{"compound": "Ba2CuF6", "space_group": "I4/mmm, #139", "method": "r2SCAN meta-GGA", "distance to the next valence band of its spin [eV]": 0.83}
{"compound": "Ba3Zr2VO9", "space_group": "C2/m, #12", "method": "r2SCAN+U", "distance to the next valence band of its spin [eV]": 1.04}
{"compound": "Sr3Ti5O12", "space_group": "C2/c, #15", "method": "r2SCAN+U", "distance to the next valence band of its spin [eV]": 0.00}
{"compound": "SrY2RhO6", "space_group": "P21/c, #14", "method": "r2SCAN meta-GGA", "distance to the next valence band of its spin [eV]": 0.00}